Formula; Symmetry; System; Theory; Remark; E_vac − EF [eV]; observed
FeCo4Ni; P3m1; (11-20) surface, 7.4 Å film; HSE12; doubtful: the run may have ended in a false, metastable or unconverged electronic or spin state; 4.0; -
Mg3RuRh2Sn3; P-62m; (10-10) surface, 6.5 Å film; HSE06; -; 4.2; -
tetragonal MgW4Ir5; P4/mmm; (110) slab, 5.9 Å slab; rev-vdW-DF2; -; 5.0; -
Zr2AuAg; I4/mmm; (100) surface, 10.6 Å film; mTASK; -; 3.0; -
La3ZnN; -; film with its surfaces parallel to the (11-20) planes, ~11 Å thick, indexed on the ordered crystal's axes; HISS; doubtful: this k-mesh is coarse for a metal; 2.2; -
tetragonal FeNiZn2; P4/mmm; (110) slab, 5.5 Å slab; LDA; -; 4.2; -
trigonal MgAu2ZnAl; P3m1; (11-20) slab, 4.4 Å slab; r2SCAN; -; 4.1; -
orthorhombic Ni3Al; Pmmn; (100) slab, 8.1 Å slab; r2SCAN; -; 5.0; -
cubic CuInSn; F-43m; (110) slab, 4.5 Å slab; LDA; -; 4.3; -
tetragonal FePd2Ni5; I4/mmm; (100) slab, 7.3 Å slab; HSE12s; -; 4.3; -
TaB2; I41/amd; (110) surface, 11.2 Å film; HSE06; -; 4.2; TaB2 (P6/mmm): work function 4.09 eV (298 K)
tetragonal FeRh2Pt; I-4m2; (100) slab, 5.7 Å slab; vdW-DF-C09; -; 5.0; -